Crystal	System	Functional	Remark	Segregation energy at the most stable site, relative to a substitutional site in bulk Mo (negative = favorable segregation) [eV]
Cr at the Σ3 (111)[1-10] symmetric tilt grain boundary in bcc Mo	one solute atom per 0.69 nm²	r²SCAN	this method missed its lab check	-0.66